Calculated properties

crystal  space group  system  method  result
potassium heptafluoroprotactinate(V)  C2/c  (001) surface, top layer half a layer of F, then half a layer of F and F  r2SCAN  occupied surface-state energy relative to the VBM 0.10 eV; isotropic part of the surface stress tensor (positive for tension) 0.0 N/m
double perovskite Sr₂SmSbO₆  -  Mg incorporated on the Sm sublattice  r2SCAN with HSE06 band edges  emission bandwidth at 300 K for electron capture by a center of charge 0 0.70 eV
zinc monoxide  -  V_O-In_Zn  r2SCAN  (3+/+) CTL above the VBM -0.19 eV
Mg2(BO3)F  Pnma  point defect Si_B  r2SCAN with HSE06 band edges  unpaired electron count at charge +1 0.00; unpaired electron count at charge 0 1; unpaired electron count at charge -1 0.00